Formula & Space group & System & Functional & Result \\
\hline
Sr4SnSi2GeO12 & P1 & - & GGA-PBEsol & hole effective mass (harmonic mean over directions) 3.266 m0; Hill-averaged shear modulus GH 34.04 GPa; Young's modulus (Voigt–Reuss–Hill average) 86.77 GPa; ω_max(Γ) of the simulation cell 979.5 cm-1; mixing energy relative to Sr2SiGeO6 and Sr2SnSiO6 in the P21 structure 2.103 meV/atom; ν (Hill average) 0.275 \\
tetragonal Au4Hf & I4/m, no. 87 & - & GGA-PBEsol & atomic volume 17.4 Å^3/atom \\
ReInAl2 & I4/mmm & - & r²SCAN & lowest Γ-point phonon frequency excluding acoustic modes (imaginary reported as negative) 71.78 cm-1 \\
rhombohedral Au3Sr2Ge & R-3m, no. 166 & biaxially strained by -1.5% in the (0001) plane & WC & N(E) within ~0.2 eV of EF 0.431 states/eV per atom \\
rhombohedral MgCN2 & R-3m, no. 166 & uniaxial strain ∥ [0001]: +1% & r²SCAN & lowest Γ-point phonon frequency excluding acoustic modes (imaginary reported as negative) 258.6 cm-1 \\
trigonal Ga2GeSb2Te7 & P-3m1, no. 164 & at the lattice parameters of Sc2GeSb2Te7 & r2SCAN+rVV10 & lowest Γ-point phonon frequency excluding acoustic modes (imaginary reported as negative) -75.47 cm-1 \\
tetragonal AuTiZr2 & P42/mmc, no. 131 & - & PET-MAD-S 1.6 (machine-learned potential) & second-order elastic constant C44 43.45 GPa; ν (Hill average) 0.297; isotropic aggregate VP 4.523 km s⁻¹; transverse wave speed cT in a polycrystalline solid 2.429 km s⁻¹; Debye temperature from elastic wave velocities 299.7 K \\
tetragonal NiPt2Ta & I-4m2, no. 119 & - & r²SCAN & bulk resistivity at room temperature 11.7 μΩ·cm \\